Calculated properties

Formula & Space group & Method & Remark & Alloy formation enthalpy from the Cmmm parent compounds Ni₅Ag₃ and Co₅Ag₃ [meV atom⁻¹] \\
\hline
Co4NiAg3 & Cmmm & PET-OMat-S (machine-learned potential) & doubtful: the cell and its end members may not have kept one structure & 21.75 \\